Calculated properties

Calculations on SiCl2N(CH3)2 adsorbed on Si/Ti-terminated Ti5Si3(0001) with RPBE//rev-vdW-DF2 (remark: the same calculation in rev-vdW-DF2 missed its lab check; the program warned about an electronic state) yield a formation energy with gas-phase CH$_{4}$, NH$_{3}$, SiH$_{4}$, HCl and H$_{2}$ molecules as reference of -1.06 eV. Calculations on an O atom (bonded to 1 In and 2 Ga; 3.45 Å from the defect) at an O vacancy (charge 0; the missing O was bonded to 1 In and 2 Ga; nearest metals Ga at 1.6 Å, Ga at 2.1 Å, In at 2.2 Å, Ga at 3.0 Å and Ga at 3.3 Å) in amorphous In-Ga oxide (In:Ga = 1:5) with LAK on r2SCAN geometries (remark: such values missed their lab check; a learned potential made the glass) yield a ¹⁷O quadrupolar coupling constant C_Q of 5.17 MHz. With RPBE//r2SCAN+rVV10, we obtain for the etch step (*N)2Si(OH)2 + H2O(g) → (*N)Si(OH)3 + *NH (H2O breaking the Si-N back bond, with a neighbouring group of the surface as the proton's relay; once the site has reacted with 1 H2O) on amorphous Si$_{3}$N$_{4}$ substrate covered with NH$_{2}$ at 4.3 per nm² and NH at 4.3 per nm² (Si site, starting coordination 2 O (1.65, 1.66 Å) + 2 N (1.74, 1.74 Å), rupture of the 1.74 Å bond, lateral cell area 1.16 nm²) (remark: r2SCAN+rVV10 missed its lab check on barriers; its edge-sharing tetrahedra may be unusually reactive; one patch of a glass that a learned potential made; one site of one small amorphous model; the surface is metastable, as it has a lower form) an activation barrier relative to the adsorbed reactants of 1.14 eV, a ΔE‡ measured from the separated reactants of 0.95 eV, an activation energy of the reverse reaction of 1.60 eV and an effective barrier (largest energy rise from an earlier to a later state along the pathway) of 1.14 eV. Calculations on nitrogen ingress at the (111) face of platinum (N coverage 10.6 nm⁻² (5 per cell), least strongly bound atom, lowest-energy adsorption site → lowest-energy subsurface site (depth ≤ 2.15 Å), others stay on the surface) with r2SCAN+rVV10 on rescaled rev-vdW-DF2 geometries (remark: not checked against measurements; metastable, as a structure with two adatoms bonded lies lower) yield an overall classical barrier height (ZPE excluded) of 1.64 eV. With rev-vdW-DF2, we obtain for Co substituting for Cu at the coincidence interface of Al-terminated θ-CuAl2(001) with two sheets of graphene (one solute atom per 1.08 nm², matched at 3:20 surface cells, rotated by 15°, graphene strained by 3.5% and -0.4%) (remark: not checked against measurements; an idealized interface, with no sites tried inside the graphene) a minimum segregation energy over all sites, relative to a substitutional site in bulk CuAl$_{2}$ (negative if bound) of -0.10 eV. With B3LYP-D4/C-PCM, we obtain for the second intermediate in the aqueous cleavage of the Si-C bond of SiF3-CH=CH2 (a cluster model of a low-k film, as made or after a plasma) by HF2⁻ (3 further explicit waters, etchant at 1 mol/L, associative path; at this point: adduct) a length of the Si–C bond to the leaving group of 1.908 Å. With r2SCAN, we obtain for F at the O position in hexagonal La$_{2}$O$_{3}$ [P$\bar{3}$m1, No. 164] (O site, CN = 6 (La), d$_{avg}$ = 2.73 Å, M = 0 μB (q = +1), 1 μB (q = 0)) (remark: the host itself traps this carrier about as well; this method missed its lab check) a trap level E$_{t}$ − E$_{v}$ (+/0) of 4.20 eV and a trap depth E$_{c}$ − E$_{t}$ (+/0) of 0.02 eV. With RPBE on rescaled rev-vdW-DF2 geometries, we obtain for inward diffusion of chlorine at the Si-terminated (10$\bar{1}$1) face of hexagonal MoSi$_{2}$ (Cl coverage 1.4 × 10¹⁴ cm⁻², on-surface → subsurface (to 2.15 Å depth), lowest-energy site for each) (remark: not checked against measurements; a lower route may have been missed; the saddle leads to a state with a displaced host atom) an overall classical barrier height (ZPE excluded) of 7.84 eV. Calculations on V_O + N near the interface of a-HfO$_{2}$ on a-In$_{2}$O$_{3}$ (depth in a-HfO$_{2}$ = 2.0 Å, relative to interface 1) with HISS (remark: one site in one model; a metastable level in HSE06; the same calculation in HSE06 missed its lab check) yield a (0/-1) charge transition level above the a-In$_{2}$O$_{3}$ VBM of 2.38 eV. With BEEF-vdW on rev-vdW-DF2 geometries, we obtain for an ordered monolayer of the sulfonic acid C8H18O3S (R-SO3H → RSO3* + H*, R = octyl, H* on a surface anion) on bare (10$\bar{1}$0) surface of GaN (remark: not checked against measurements; a small difference, which magnifies errors) a differential reaction energy per molecule from 2.43 to 3.04 molecules/nm² (negative = favorable) of -4.4 eV and a differential reaction energy per molecule from 3.04 to 4.06 molecules/nm² (negative = favorable) of -2.4 eV. Calculations on monoclinic β-Ga$_{2}$O$_{3}$ (C2/m) with 2.5% of the Ga atoms replaced by Ta (9.5×10²⁰ cm⁻³) (uncharged dopants in a regular array, each next to 6 oxygen atoms, r2SCAN lattice as before doping, mirror-only site symmetry, SOC ignored) with TASK on r2SCAN geometries (remark: not checked against measurements) yield a band-center energy of the second-lowest Ta d level in the majority-spin conduction band, referenced to the VBM of 5.20 eV, a bottom of the second-lowest majority-spin tantalum d level in the conduction band above the valence band edge of 5.18 eV, an E$_{top}$ of the second-lowest majority-spin Ta d conduction-band level − E$_{VBM}$ of 5.21 eV, a fractional occupancy of the second-lowest Ta d-derived level in the conduction band, majority spin of 0.0 % and a fraction on the tantalum atom of the second-lowest majority-spin Ta d level in the conduction band of 77 %. With optB88-vdW//rev-vdW-DF2, we obtain for CH$_{3}$CCHC(CH$_{2}$)O adspecies on the Al termination of Ni$_{2}$Al$_{3}$(10$\bar{1}$1) (remark: the same calculation in rev-vdW-DF2 missed its lab check) a formation energy taking CH$_{4}$(g), H$_{2}$O(g) and H$_{2}$(g) as reference states of 3.12 eV. With PBEsol on r2SCAN geometries, we obtain for Be at the vanadium position in V$_{2}$N [P$\bar{3}$1m, No. 162] (chemical potentials bounded by the elemental phases or spontaneous vacancy formation, competing compounds not considered) (remark: not checked against measurements) a heat of solution of bulk beryllium at the V-rich limit of 1.84 eV and a heat of solution of bulk beryllium at the N-rich limit of 0.16 eV. With r2SCAN, we obtain for K-doped, O-deficient tetragonal HfO$_{2}$ (P42/nmc) with K on 6.25% of cation sites and compensating vacancies on 4.69% of O sites (zero pressure, one Hf$_{30}$K$_{2}$O$_{61}$ SQS) (remark: the same calculation in r2SCAN+rVV10 missed its lab check; the tetragonal cell is distorted, and is tetragonal only on average; the cell is held, and may deform if free) a mean strain-clamped static permittivity, electronic plus ionic of 31.9, a lowest eigenvalue of the clamped static dielectric tensor of 22.9, an intermediate principal value of the clamped static dielectric tensor of 26.2 and a maximum principal static dielectric constant, strain-clamped of 46.6. Calculations on a C atom (bonded to 2 H and 2 C; C-C 1.52 to 1.53 Å) of intact adsorbed BuPO3H2 on am-SiO$_{2}$ with a surface F concentration of 4.1 at./nm² (surface coverage 0.69 nm⁻²) with r2SCAN ΔSCF on r2SCAN+rVV10 geometries (remark: not checked against measurements; one small patch, and a learned potential made the glass; the surface is metastable, as it has a lower form) yield a core-level C 1s binding-energy shift (relative to C bonded to 2 H and 2 C in gaseous BuPO3H2, 1.52 and 1.53 Å from its heavy neighbours) of 0.50 eV, an initial-state part of the C 1s shift (relative to C bonded to 2 H and 2 C in gaseous BuPO3H2, 1.52 and 1.53 Å from its heavy neighbours) of 1.24 eV and a final-state (screening) part of the C 1s shift (relative to C bonded to 2 H and 2 C in gaseous BuPO3H2, 1.52 and 1.53 Å from its heavy neighbours) of -0.74 eV. Calculations on the TS for gas-phase protolytic ligand exchange between Co(CH2CHCH2)(CO)3 and (CH3)2NNH2 forming Co(CH3N(CH3)NH)(CO)3 with release of CH3CHCH2 (S = 0 pathway) with ωB97X-D3(BJ) yield an incipient H–C bond distance of 1.36 Å and a Mayer bond order of the forming H-C bond of 0.61. Calculations on Mg on Hf's site next to interstitial Cu in monoclinic HfO2 [P21/c] (charge 0, spin 1/2, about C1 symmetry, nucleus: Mg with 6 O at 2.01 to 2.33 Å and 1 Cu at 2.46 Å, part of the defect, 2.46 Å from the atom with the most spin) with DD-PBE0 on HSE06 geometries yield a ²⁵Mg nuclear quadrupole coupling constant of 4.86 MHz and a site spin magnetisation (Voronoi-cell integration) of -0.003 electrons. With r2SCAN with HSE06 band edges, we obtain for an interstitial Pt atom in zinc-blende BN (Δμ$_{i}$ = 0 for all elements, relative to the elemental phases) (remark: a lower state may be missing; the guest may have taken a host atom's site; not converged with the cell's size; not checked against measurements) a formation energy ΔE$_{f}$ with the Fermi level at the center of the bandgap of 19.42 eV and an equilibrium charge state for a mid-gap Fermi level of 1 e. Calculations on the polar Pca2₁ phase of HfO$_{2}$ with 6.25 cat.% Er and compensating vacancies on 1.56% of O sites ((001) thin film, in-plane biaxial strain +2%, one Hf$_{30}$Er$_{2}$O$_{63}$ quasirandom supercell, homogeneous ferroelectric switching with the path passing through the tetragonal polymorph) with HSE06 on r2SCAN+rVV10 geometries (remark: the tetragonal structure is no minimum here, so the path may pass by others; 4f levels left out) yield a calculated E$_{gap}$ (at the transition state) of 5.45 eV. Calculations on an O atom (bonded to 3 In and 1 Ga; 3.11 Å from the defect) at an O vacancy (charge 0; the missing O was bonded to 1 In and 2 Ga; nearest metals In at 1.5 Å, Ga at 1.6 Å, Ga at 2.4 Å, Zn at 2.7 Å and In at 3.4 Å) in non-crystalline In–Ga–Zn oxide with [In]:[Ga]:[Zn] = 3:1:1 with LAK on r2SCAN geometries (remark: such values missed their lab check; a learned potential made the glass) yield a ¹⁷O quadrupolar coupling constant C_Q of 3.47 MHz. Calculations on Zn at the Ga position paired with Sn at the Ga position in beta-Ga$_{2}$O$_{3}$ [C2/m, No. 12] (charge +1, spin 1/2, on the Ga site with 4 O at a mean 1.84 Å and the Ga site with 6 O at a mean 2.00 Å, about Cs symmetry, nucleus: O with 1 Zn at 2.02 Å and 2 Ga at 2.05 Å, with the most spin) with DD-PBE0 on HSE06 geometries yield an isotropic hyperfine parameter a for ¹⁷O of -52.4 MHz, an electron–nuclear dipolar coupling constant T for ¹⁷O (A∥ = A$_{iso}$ + 2T) of -130 MHz, a ¹⁷O nuclear quadrupole coupling e²Qq/h of -14.0 MHz and a site spin magnetisation (Voronoi-cell integration) of 0.884 electrons. With HSE06, we obtain for Mg at the Al position paired with Cl at the O position in α-Al$_{2}$O$_{3}$ (charge +1, spin 1/2, about C1 symmetry, nucleus: Al with 5 O at 1.77 to 2.02 Å and 1 Cl at 2.26 Å, 2.02 Å from the atom with the most spin) (remark: this charge is never the stable one; the sign means little, as η is near 1) a ²⁷Al C$_{Q}$ of -5.70 MHz and an EFG asymmetry parameter η of 0.90. With harmonic transition-state theory on RPBE//rev-vdW-DF2, we obtain for the loss of one N atom from adsorbed CHC(CH)N to the Co/Si-terminated CoSi$_{2}$(110) surface, leaving CHCCH* and N* (remark: the surface itself rearranges) a log10(k$_{f}$/s⁻¹) at 200 °C of -5.6, a log10(k$_{f}$/s⁻¹) at 300 °C of -2.3, a log10(k$_{f}$/s⁻¹) at 400 °C of 0.1 and a lg(k$_{rev}$/s⁻¹) at 300 °C, site-normalised, unit coverages of 7.8. Calculations on initially bare ZrN(100), after replacing 4.8 N per nm² by 3 F each (A = 0.84 nm² per surface cell) with r2SCAN+rVV10 (remark: a rebuilt layer, which a real surface needn't reach; its electronic state is in doubt) yield an initial-state mean Bader charge of the surface zirconium atoms that go on to bond 1 added F of 1.93 e, a mean net atomic charge (Bader) after modification, surface Zr with 1 added F neighbors of 1.91 e, an average initial length of the Zr–N back bonds left unbroken by the modification, for surface Zr atoms that bond to 1 added F of 2.282 Å and a mean d(Zr–N) of intact back bonds, post-modification, surface Zr with 1 added F of 2.269 Å. With HSE06, we obtain for H-decorated S_Si near the interface of a HfO$_{2}$/SiO$_{2}$ stack on Si$_{0.75}$Ge$_{0.25}$(001) strained to the Si lattice (d = 2.5 Å into Si$_{0.75}$Ge$_{0.25}$, measured from interface 1 (SiO$_{2}$ on the upper (001) face of Si$_{0.75}$Ge$_{0.25}$)) (remark: one site in one model; not checked against measurements) an energy gain on capture of a free H atom (positive if bound) without change of the charge state 0 of 2.71 eV. With CCSD(T)//ωB97X-D3(BJ), we obtain for the gas-phase conversion of Ti(CH$_{3}$O)F$_{3}$ to Ti(CH$_{3}$O)$_{2}$F$_{2}$ via protonolysis by CH$_{3}$OH with release of HF (remark: the same calculation in ωB97M-V missed its lab check on activation energies; the saddle lies below the separated products; its basis overbinds saddles with such heavy atoms, so the barrier is probably too low) a H(TS) − H(separated reactants) at 298 K on the singlet (S = 0) surface of 11.3 kJ/mol. With ωB97M-V/SMD//B3LYP-D4, we obtain for the aqueous cleavage of the Si-O bond of Si(OH)3-OAl(OH)3⁻ (a cluster model of a silicate of Al) by HF with H3O⁺ (with 3 extra water molecules treated explicitly, 1 mol L⁻¹ preassembled etchant, via an associative pathway) (remark: this method missed its lab check; includes the metal's uptake of water; the metal may hold too few waters; forms with a further bridge, which can be much lower, were left out) a ΔE$_{elec}$ of the reactant complex vs. separated reactants of -136.9 kJ/mol, an electronic energy of the Si–F bond-forming first transition state with respect to the separated reactants of -105.4 kJ/mol and a relative electronic energy of the first intermediate (adduct, separated reactants = 0) of -111.4 kJ/mol. Calculations on an O atom (neighbours Zn at 1.96 Å (which has 4 O), Zn at 1.97 Å (5 O), In at 2.14 Å (5 O), In at 2.15 Å (6 O)) in non-crystalline In–Ga–Zn oxide with [In]:[Ga]:[Zn] = 2:1:2 (non-defective cell, melt-quench realization 7, spectrum broadened by 1 eV, photon energies calibrated using the experimental ZnO peak) with r2SCAN with half a core hole (remark: not checked against measurements; a learned potential made the glass) yield a cross section at the 1st of 4 maxima in the O K-edge NEXAFS spectrum of 0.60 Mb, an oxygen K-edge photoabsorption cross section at peak 2 of 4 of 1.12 Mb, a peak absorption cross section σ$_{peak}$ at the oxygen K edge (3rd peak out of 4) of 1.00 Mb and an oxygen K-edge X-ray absorption cross section at peak 4 of 4 of 0.50 Mb. Calculations on Ta(CH$_{3}$)(NH)Cl$_{2}$* → Ta(NH)Cl$_{2}$* + CH$_{3}$* on TaN(10$\bar{1}$1) (ε phase, N-term.) with r2SCAN+rVV10//rev-vdW-DF2 (remark: this method puts whole depositions too far uphill) yield a ΔE of reaction with adsorbates at infinite separation of -0.57 eV. Calculations on atomic hydrogen adsorbed on molybdenum (110) with CO preadsorbed at 12.5 per nm² (lateral cell area: 1.12 nm²) with optB88-vdW//rev-vdW-DF2 (remark: the same calculation in rev-vdW-DF2 missed its lab check on clean surfaces) yield an E$_{form}$ (ref. H$_{2}$(g)) of -0.33 eV and a weakening of adsorption relative to the clean surface (positive if weaker) of 0.35 eV. With PBEsol on HSE06 geometries, we obtain for Si at the Zr position paired with C at the O position in monoclinic ZrO$_{2}$ (charge +3, spin 1/2, on the O site with 3 Zr at a mean 2.09 Å, about C1 symmetry, nucleus: C with 2 O at 1.33 to 1.37 Å, 1 Si at 1.85 Å and 1 Zr at 2.73 Å, part of the defect and with the most spin) a ¹³C isotropic hyperfine parameter a$_{iso}$ of 74.9 MHz, a dipolar ¹³C hyperfine coupling constant T (A∥ = a$_{iso}$ + 2T) of 45.3 MHz and a site spin magnetisation (Voronoi-cell integration) of 0.478 electrons. Calculations on a substitutional Zn impurity in diamond (C) (total spin moment of 3 μB in the +1 charge state and 2 μB in the 0 charge state) with HISS (remark: the spin is unsure; this method missed its lab check) yield a trap level E$_{t}$ − E$_{v}$ (+/0) of 1.22 eV and a trap depth E$_{c}$ − E$_{t}$ (+/0) of 4.80 eV.